DFT results

compound & space group & functional & volumetric mass density [g/cc] & E$_{compound}$ − E$_{competing}$ phases [meV atom⁻¹] & N(E$_{F}$) [per eV per atom] \\
\hline
trigonal Al$_{4}$Cr$_{4}$V$_{3}$Nb & P$\bar{3}$m1 & PBEsol & 5.70 & 194 & 0.78 \\